DFT (r2SCAN) run on Hf₂ZrO [Cc], +0.5% biaxial strain in the (001) plane finished: length of lattice vector a = 9.733 angstrom, lattice constant b = 5.639 angstrom, c = 6.061 angstrom, crystallographic density Dx = 10.99 g/cm³, mean distance to the closest neighbouring atom = 2.251 angstrom, min. O–1NN distance = 2.239 angstrom
TM run on Sc₅Ga₃ [P4/mmm] finished: DOS within ~0.2 eV of EF = 0.807 states/eV per atom
rev-vdW-DF2 run on GaAs5 [Cc], at 4 GPa finished: DOS within ~0.4 eV of EF = 0.333 states/eV per atom
DD-PBE0 run on SnPb3O6 [R3] finished: calculated min. direct gap = 3.340 eV
MACE-MPA-0 (machine-learned potential) run on Cd3Hg3Se5Te [C2/m] finished: V/N = 25.2 Å³ per atom
HSE06+D3(BJ) run on SnPt₂Se₆ [C2/m], +1% uniaxial strain along [010], other dimensions held (remark: doubtful: a control may not isolate what it is meant to, or may not be quite as described) finished: calculated band-gap energy = 0.96 eV
r²SCAN+rVV10 run on Ta2NbMoSe8 [Pmm2] finished: crystallographic density Dx = 7.425 g/cm³, mean distance to the closest neighbouring atom = 2.571 angstrom, length of lattice vector a = 3.423 angstrom, lattice constant b = 12.99 angstrom, c = 5.949 angstrom, average nearest-neighbor distance at the 6-coordinate Mo site = 2.558 angstrom
r²SCAN+rVV10 run on Ni₃Pt₄Cu [P4/mmm] finished: magnetic moment per atom = 0.52 Bohr magnetons per atom